Ga2Sr2Si2PN5 in P1
functional: r2SCAN meta-GGA
εs: 13.8

calcium silicon nitride in I-42d, P = 15 GPa
functional: r2SCAN meta-GGA
εs: 11.6